Task: estimate the PBEsol result for a neutral Te vacancy (next to 1 Cd, 1 Mg and 2 Zn) in Mg2CdZnTe4 (space group Pm) (vs. pure elements, 32 atoms/cell).
Answer: formation energy 2.9 eV

Experimentally, bulk BP (F-43m) has a band gap of 2.1 eV (indirect).
Task: estimate the LDA result for a nanosheet of BP (space group Fmm2) (1L).
Answer: computed band gap 0.8 eV

Q: What does PBEsol give for a neutral Nb vacancy in a sheet of NbSe2 (+2.4% in-plane biaxial strain, 36-atom supercell)?
A: The work function is 5.6 eV.

Q: What does PBEsol give for Co3Pd (space group Imm2)?
A: The magnetic moment is 1.4 μB/atom.

Q: What does PBEsol give for the (100) surface of Cs3BrI2 (space group Cmmm) (9.4 Å film)?
A: The computed band gap is 3.3 eV.

Q: What does rev-vdW-DF2 give for a nanosheet of CdSiCl6 (space group R3) (1L)?
A: The cleavage energy is 0.2 J/m2.

Task: estimate the PBE0@PBE result for a (001) slab of GeSiO4 (space group P21) (14.1 Å thick film).
Answer: electron affinity 4.3 eV

Q: What does PBE give for a (111) slab of K2Te (space group Fm-3m) (9.5 Å thick film)?
A: The surface energy is 0.1 J/m2.

Task: estimate the PBEsol result for the (11-20) surface of InBP2 (space group R3m) (5.4 Å film).
Answer: ionization potential 4.3 eV

Q: What does HSE06@PBE give for the (100) surface of GaAl2As3 (space group I-4m2) (6.1 Å film)?
A: The ionization potential is 5.6 eV.

Measurements on undoped ZrSiO4 (amorphous) find a band gap of 6.0 eV.
Q: What does HSE06@PBE give for substitutional N on the O site in reidite (ZrSiO4) (N doping level: 12.5%)?
A: The computed widest gap near the Fermi level is 2.885 eV, the computed gap between filled and empty levels is 2.674 eV, the net spin moment of the cell is 1 μB and the largest spin moment on one atom is 0.271 μB.

Q: What does PBE give for the (100) surface of ZrO2 (space group Pca21) (8.0 Å film)?
A: The mean distance to the nearest neighbour is 2.017 Å, the distance between the film's outermost nuclei is 7.382 Å and the shortest distance between two atoms is 1.988 Å.